Simulation summary

Cr4MoNb in F-43m, neutral vacancy on the chromium sublattice, cell size N_atoms = 24 by DFT-PBEsol → DOS near E_F (about ±0.4 eV) 1.179 states/eV per atom